Simulation summary

[r²SCAN] Al3Zn3Sc2 [No. 47]: average imaginary part of the interband relative permittivity (800–2500 nm) = 28
[r²SCAN+rVV10] PuAc3K4S8 [No. 166]: main component Vzz of the EFG tensor at Ac = 15.6 ×10²¹ V/m², η of the EFG at Ac = 0.35
[r²SCAN+rVV10] AgTeSe3 [No. 12]: free-carrier plasma energy without interband screening = 2.75 eV, minimum unscreened plasma energy over polarizations = 0.54 eV, first (lowest) plasmon energy = 16.21 eV, αs (opaque sample) = 62 %, light transmittance τv of a 10 nm layer = 40 %, hyperbolic window width = 0.89 eV
[r²SCAN] NdOF [No. 62]: stiffness matrix element C44 = 37.8 GPa, stiffness matrix element C55 = 54.3 GPa, stiffness matrix element C66 = 51.9 GPa
[r²SCAN] MgEr2 [No. 139]: L* = 78, CIELAB red-green coordinate a* = 2, CIELAB b* (+ yellow, − blue) = -7, CIE 1976 a,b chroma = 7
[r²SCAN] Ag4Mg5La [No. 123]: average La Bader charge = 0.33 e, average Mg Bader charge = 1.27 e, average Ag Bader charge = -1.67 e
[r²SCAN] Ga3IrSr4 [No. 25]: shortest Ir–Ga bond length = 2.47 angstrom, smallest gallium–gallium separation d_min = 2.57 angstrom, shortest Sr–Ir bond length = 3.14 angstrom, shortest Sr–Ga bond length = 3.22 angstrom
[r²SCAN] Zr8Te2S [No. 12]: cell volume per atom = 22 Å³/atom